{"formula": "orthorhombic Bi₂SiO₅", "sg": "#36", "case": "[001], [010] shear strain component = +2.4%", "xc": "HSE06", "calculated bandgap [eV]": 4.02}
{"formula": "zinc-blende GaN", "case": "-2.4% equibiaxial strain in (001)", "xc": "PBEsol", "E_strained − E_unstrained [meV/atom]": 11.29, "average in-plane normal stress (+ tensile, − compressive) [GPa]": -6.734}
{"formula": "Hf2ZrTi3N6", "sg": "C2/m", "case": "-1.6% uniaxial strain along [100]", "xc": "PET-MAD-S 1.6 (machine-learned potential)", "volume [Å³/atom]": 10.6}
{"formula": "AgCd2GaSe4", "sg": "I-42m", "xc": "PET-OMat-S+D3(BJ) (machine-learned potential)", "remark": "without LO-TO splitting", "maximum zone-center phonon frequency (no LO-TO splitting) [1/cm]": 236}